First-principles data

At the B3LYP-D4/C-PCM level, the transition state for hydrolytic cleavage of the Ti-O bond of the Ti(OH)3-OTi(OH)3 cluster of TiO2 under acid attack by H3O⁺ in water (4 further explicit waters, etchant at 1 mol/L, hydrolysis; at this point: Ti-O breaks) shows a r(Ti–O_leaving) of 2.930 angstrom and a modulus of the imaginary frequency ωi of 100 cm^-1.
At the ωB97X-D3(BJ) level, the product complex of the gas-phase ligand exchange Ir(acac)(CO)2 + TiCl4 → IrCl(CO)2 + Ti(acac)Cl3 (singlet; acac: acetylacetonate) shows a d(Ti–O) for the bond formed by the reaction of 1.88 angstrom and a Ti-O Mayer bond order (bond formed by the reaction) of 1.31.
According to B3LYP-D4/C-PCM, the intermediate in the aqueous cleavage of the Ti-O bond of Ti(OSiH3)2(OH)-OSiH3 (a cluster model of a silicate of Ti) by HCl (3 further explicit waters, etchant at 1 mol/L, its parts already together, a path on which the metal first binds the new group; at this point: with the bond whole and a new group other than water on the metal) has a r(Ti–O_leaving) of 2.181 angstrom, a Ti-Cl bond length (entering group) of 2.466 angstrom and an angle between the newly formed bond and the leaving-group bond of 82 deg.
According to B3LYP-D4/C-PCM, the first transition state in the aqueous cleavage of the Ti-O bond of Ti(OH)3-OSi(OH)3 (a cluster model of a silicate of Ti) by HF (3 further explicit waters, etchant at 1 mol/L, a path on which the metal first binds the new group; at this point: Ti-F forms) has a r(Ti–O_leaving) of 1.883 angstrom, a modulus of the imaginary frequency ωi of 157 cm^-1, a bond-forming Ti–F distance of 2.408 angstrom and an angle θ between the incipient bond and the bond to the leaving group (LG) of 86 deg.
At the ωB97X-D3(BJ) level, Ti(CH3CH(CH3)O)4(g) + HCOOH(g) → Ti(CH3CH(CH3)O)3(HCOO)(g) + CH3CH(CH3)OH(g) shows a r(Ti–O) of the reacting bond in the first reactant of 1.80 angstrom, a Mayer bond order of the reacting Ti-O bond in the first reactant of 0.97, a Hirshfeld charge of Ti in the first reactant of 0.60 e, a reacting H-O bond distance in reactant 2 of 0.97 angstrom and a Mayer bond index for the H-O bond that reacts in the second reactant of 0.95.